DFT results

Crystal & System & Method & Remark & Result \\
\hline
oxygen interstitial defect in a-In-Zn-O, In/Zn = 1/1 & avg. over sites & r2SCAN & a learned potential made the glass; not checked against measurements, and a related check on crystals missed & (2−/0) level relative to the valence band maximum 0.46 eV \\
gas-phase reaction AlH2(OiPr) → AlH3 + Me2CO & - & r2SCAN-D4//PBE0-D3(BJ) & not checked against measurements; the saddle lies below the separated products & single-step enthalpy barrier at 298 K 112.1 kJ mol⁻¹ \\